First-principles data

* GeSiTa2Zr2 [#99], using the Ta2V2GeSi cell parameters: PET-MAD-S 1.6 (machine-learned potential) (remark: without LO-TO splitting) ω_max(Γ) 490 cm⁻¹
* Ru4Sc3W [#123]: SevenNet-0 (machine-learned potential) (remark: without LO-TO splitting) ω_max(Γ) 278 cm⁻¹